First-principles data

LDA run on willemite-II Si₃N₄ (I4̄3d) finished: ΔH_f = -1.42 eV per atom; vs experimental value: Si3N4 (β, P63): formation enthalpy = -827.8 kJ/mol
GGA-PBE run on chalcopyrite AgGaTe₂ finished: ΔH_f = -0.29 eV per atom; vs experimental value: formation enthalpy = -119.6 kJ/mol (298 K, EMF)
rSCAN run on Si2GeN4 (P21/m) (remark: doubtful: it includes the strain energy of another functional's geometry) finished: ΔH_f = -0.94 eV per atom
r²SCAN run on CeCo2Si2 (I4/mmm) finished: ΔH_f = -0.69 eV per atom
r2SCAN+rVV10 run on NbW3S3Se5 (Pm) (remark: doubtful: it includes the strain energy of another functional's geometry) finished: ΔH_f = -0.80 eV per atom
GGA-PBE run on Si3CGe2 (Imm2) (remark: doubtful: it includes the strain energy of another functional's geometry) finished: ΔH_f = 0.18 eV per atom
r²SCAN run on Ge3 N3 P5 Sn3 (P6̄) finished: ΔH_f = 0.39 eV per atom
SevenNet-l3i5+D3(BJ) (machine-learned potential) run on Se8 Te1 (P1) (remark: doubtful: it relaxed to a cell whose proportions differ from the given one's by over 8%) finished: ΔH_f = -0.01 eV per atom
r²SCAN run on S2 V1 (R3̄m) (remark: doubtful: it includes the strain energy of another functional's geometry) finished: ΔH_f = -0.99 eV per atom
GGA-PBEsol run on Ge1 O4 Sn1 (Cmmm) finished: ΔH_f = -1.71 eV per atom
PBE+D3(BJ) run on YMoSe3 (P3m1) finished: ΔH_f = -0.79 eV per atom
PBE+D3(BJ) run on Hf2 S4 Se2 V1 (Cm), 2D form, 1 layer finished: ΔH_f = -1.18 eV per atom